| Compound | Space group | System | Theory | Remark | Result |
|---|---|---|---|---|---|
| chalcostibite CuSbS2 | Pnma | - | r2SCAN+rVV10 | - | average phonon frequency of the Cu atoms 121 1/cm; average phonon frequency of the Sb atoms 107 1/cm; average phonon frequency of the S atoms 243 1/cm |
| BLiO5U | P21/c | - | r²SCAN | - | F_vib(50 K) 84 meV atom⁻¹; F_vib(100 K) 82 meV atom⁻¹; F_vib(200 K) 74 meV atom⁻¹; F_vib(298 K) 58 meV atom⁻¹; F_vib(600 K) -23 meV atom⁻¹; F_vib(1000 K) -183 meV atom⁻¹ |
| CuHgInTe3 | Cm | - | r2SCAN + spin-orbit coupling | The undoped crystal's own electrons and holes change the coefficient by 10 μV/K or more up to 10¹⁹ per cm³ at 300 K, up to 10¹⁹ at 600 K and up to 10²⁰ at 900 K, and the second set's often at heavier doping and lower temperature too. Those values, of which some even have their sign reversed, hang on the gap, and on giving electrons and holes the same relaxation time. r2SCAN usually makes a gap too narrow. HSE06 gives these bands a gap of 0.34 eV | σ_3/τ (undoped, 300 K) 0.32 ×10¹⁸ per Ω m s; σ_3/τ (undoped, 600 K) 1.0 ×10¹⁸ per Ω m s; σ_3/τ (undoped, 900 K) 1.9 ×10¹⁸ per Ω m s |
| CrK3MnO8 | R3m | electron carriers | r2SCAN + spin-orbit coupling | The undoped crystal's own electrons and holes change the coefficient by 10 μV/K or more up to 10¹⁸ per cm³ at 600 K and up to 10²⁰ at 900 K, and the second set's often at heavier doping and lower temperature too. Those values, of which some even have their sign reversed, hang on the gap, and on giving electrons and holes the same relaxation time. r2SCAN usually makes a gap too narrow. HSE06 gives these bands a gap of 2.05 eV; The electrons are so heavy that they may hop rather than move in bands, which the calculation assumes | maximum power factor divided by relaxation time at 300 K 4.1 ×10¹⁰ W/(m K² s); maximum power factor divided by relaxation time at 600 K 3.4 ×10¹⁰ W/(m K² s); maximum power factor divided by relaxation time at 900 K 2.7 ×10¹⁰ W/(m K² s) |